Calculated properties

compound, method, remark, result, experiment
Pn-3m Ag2O(100) on Pnma BaCl2(100), r2SCAN+rVV10, -, work of interfacial separation 1.06 J/m²; d_min (film–substrate) 2.44 Å; interfacial dipole shift -0.89 eV, -
Si(111)/RhSn2 interface, r2SCAN, -, interfacial energy 0.57 J/m², -
"interface of Ge with Hg0.5Zn0.5S0.875Se0.125, coherently strained to (110)-oriented GaAs", HSE06 with spin–orbit coupling, this method failed a lab check: barrier for electrons, band offset CBM(second layer) − CBM(first layer) -0.523 eV, -
"Si(100)/Y5Si3 interface, with segregated Au", r2SCAN, -, interfacial energy 0.03 J/m², -
"interface of BiScO3 with La0.5Y0.5LuO3, coherently strained to (001)-oriented BiScO3", a dielectric-dependent hybrid with spin–orbit coupling, this method failed a lab check: barrier for electrons, band offset CBM(second layer) − CBM(first layer) 2.552 eV, -
CrN(100) on a CdSnP2(100) substrate, r2SCAN+rVV10, -, work of interfacial separation 0.70 J/m²; d_min (film–substrate) 2.36 Å; interfacial dipole shift -0.52 eV, -
Ti2Ga on AlGaAs2(110), r2SCAN, -, interfacial energy 0.59 J/m², -
2D heterostructure MoSeTe/ZrS2, r2SCAN+rVV10, "unreliable, as it has next to no gap", interfacial binding energy (Eb) 16.19 meV Å⁻²; vertical distance between the layers 3.552 Å; dipole-induced potential step at the interface -0.464 eV, -
ZnO(0001)/YRh2 interface, r2SCAN with HSE06 band edges, this method failed its lab check, Schottky barrier height for electrons -1.53 eV; Schottky barrier height for holes 4.02 eV, -
Hf on 3C-SiC(001), r2SCAN with HSE06 band edges, this method failed its lab check, Schottky barrier height for electrons 0.56 eV; Schottky barrier height for holes 1.67 eV, Hf on SiC (6H): Schottky barrier for electrons = 0.97 eV
TbTe(100) on a Ga2AsP(100) [zincblende (110)] substrate, r2SCAN+rVV10 with HSE06 band edges, this method failed a lab check: a barrier's change between two metals on one substrate; 4f levels left out, Schottky barrier height for electrons 0.92 eV; Schottky barrier height for holes 0.84 eV, -
hexagonal Co(10-11) on a NiWO4(010) substrate, r2SCAN+rVV10 with HSE06 band edges, this method failed a lab check: a barrier's change between two metals on one substrate, Schottky barrier height for electrons 0.84 eV; Schottky barrier height for holes 3.05 eV, -
Fm-3m SrSe(100) on P6322 BaAl2O4(0001), r2SCAN+rVV10, -, work of interfacial separation 1.31 J/m²; d_min (film–substrate) 2.44 Å; interfacial dipole shift 0.10 eV, -
BaPd(010) on a BeAl2O4(010) substrate, r2SCAN+rVV10, -, d_min (film–substrate) 2.49 Å; interfacial dipole shift -1.19 eV, -
AlGaAs2(100) [zincblende (110)]/Ge(110) heterojunction, r2SCAN+rVV10 with HSE06 band edges, not checked against measurements, band offset VBM(film) − VBM(substrate) -0.97 eV; band offset CBM(film) − CBM(substrate) 0.11 eV, -
"interface of ZnMgS (62.5% Zn) with GaAsP (43.75% P), coherently strained to (110)-oriented ZnS0.4375Se0.5625", HSE06 with spin–orbit coupling, -, band offset VBM(first layer) − VBM(second layer) -1.792 eV; calculated band gap Eg of the first layer 3.590 eV; calculated band gap Eg of the second layer 1.927 eV, -
P63/mmc Ti2AlC(0001) on I41/a SrZnF4(101), r2SCAN+rVV10, this method failed a lab check: work of separation, work of interfacial separation 2.61 J/m², -
RbTbSe2(10-11)/Ag3AsS4(110) heterojunction, r2SCAN+rVV10 with HSE06 band edges, 4f levels left out, band offset VBM(film) − VBM(substrate) 0.44 eV; band offset CBM(film) − CBM(substrate) 1.39 eV, -
Rh(100) on a LaRhO3(100) substrate, r2SCAN+rVV10, -, d_min (film–substrate) 1.97 Å; interfacial dipole shift 1.06 eV, -
ZnO(000-1)/PdCoO2 interface, r2SCAN, -, interfacial energy -0.10 J/m², -
TbPO4(110) on a Li2PdO2(011) substrate, r2SCAN+rVV10, -, work of interfacial separation 0.59 J/m²; d_min (film–substrate) 2.05 Å; interfacial dipole shift 1.42 eV, -
Si–a-Ge0.8Ti0.2O2 interface, r2SCAN with hybrid band edges, a learned potential made the glass; this method failed its lab check, electron tunneling barrier 1.458 eV; hole tunneling barrier 4.144 eV, -
4H-SiC(000-1)/Zr3Au interface, r2SCAN with HSE06 band edges, this method failed its lab check, Schottky barrier height for electrons 1.15 eV; Schottky barrier height for holes 1.99 eV, -
"interface of β-AlGaO3 with β-(Al0.375Ga0.625)2O3, coherently strained to (001)-oriented β-AlGaO3", a dielectric-dependent hybrid with spin–orbit coupling, this method failed a lab check: barrier for holes, band offset VBM(first layer) − VBM(second layer) -0.074 eV, -